{"compound": "AlB7N4P4", "space_group": "Pmm2", "method": "PBE+D3(BJ)", "formation energy [eV per atom]": -0.40}